1. Si vacancy near the SiO2/Si0.75Ge0.25(001) interface (Si0.75Ge0.25 strained to Si), d_int = 2.2 Å in Si0.75Ge0.25 (interface #1), 1NN shell: 1 Ge, 3 Si: TASK (remark: one site in one model; one charge is only metastable; includes a wider rearrangement of the stack; the carrier is trapped on other atoms nearby; its rebonding leaves an atom further out short of a bond; not converged with the cell's size; the same calculation in HSE06 missed its lab check) thermodynamic charge transition level ε(-1/-2) referenced to the Si0.75Ge0.25 valence band maximum 1.20 eV